DFT results

We ran CCSD(T)//ωB97X-D3(BJ) on the gas-phase dissociative ionization e⁻ + CHCl2Br → CHClBr⁺ + Cl + 2 e⁻ and found that its 0 K thermochemical limit for the reaction is 11.31 eV.